* Al3AsInSb3 in Amm2, neutral Al-on-In antisite defect, 32-atom supercell: HISS calculated widest gap near the Fermi level 1.280 eV, calculated gap between filled and empty levels 1.280 eV